A Zn atom (neighbours O at 1.92, 1.94 and 2.00 Å; H at 1.62 Å; nearest metal Ga at 2.98 Å; 1.62 Å from the defect) at interstitial H (charge -1; as H on metal; nearest metals Zn at 1.6 Å, In at 1.8 Å, Ga at 2.5 Å, Zn at 3.0 Å and In at 3.2 Å) in InGaZnO4 quenched into the amorphous state at 270 K ps⁻¹ was studied in r2SCAN (remark: not checked against measurements; a learned potential made the glass; usually not the lowest form at this charge; without the cell's charged background, about 0.2 eV higher per unit of positive charge; with the core hole its sign may differ), where its ΔE_B(Zn 1s, initial state) with respect to the pristine-film Zn average equals 0.45 eV and its initial-state chemical shift of the Zn 1s XPS binding energy from the same atom's defect-free value equals -0.37 eV.